DFT results

DFT (PBEsol) gives randomly distributed B interstitials in cubic Al3Sc (space group Pm-3m) (12.0 per 100 lattice sites) a closest B···B contact of 1.72 Å, a shortest B–Sc distance of 2.17 Å, a shortest B–Al distance of 2.03 Å, a closest Sc···Sc contact of 3.42 Å, a shortest Sc–Al distance of 2.63 Å and a closest Al···Al contact of 2.71 Å.

DFT (PBEsol) gives Ti48B12N40 with an amorphous structure (melt-quenched) (remark: some light atoms bonded to each other; a learned potential made the glass) a smallest distance between two boron atoms of 1.64 Å, a minimum B–N interatomic distance of 1.40 Å, a minimum B–Ti interatomic distance of 2.10 Å, a smallest distance between two nitrogen atoms of 2.48 Å, a minimum N–Ti interatomic distance of 1.87 Å and a smallest distance between two titanium atoms of 2.54 Å.